ωB97M-V/SMD//B3LYP-D4 predicts that aqueous-phase scission of the silicon–germanium bond in Si(GeH3)2(OH)-GeH3 (a molecular model for SiGe) by the HF2⁻ ion (with 3 extra explicit water molecules and 1 M etchant, via an associative route) (remark: this method missed its lab check; a structure keeps a stray imaginary mode) has a Gibbs free energy of the second intermediate (bond cleaved, new group on the central atom) relative to the separated reactants at 25 °C of 38.9 kJ mol⁻¹.